Simulation summary

formula  symmetry  method  average volume per atom [Å³ per atom]
Li2ZnO2  I212121  DFT-r2SCAN  9.8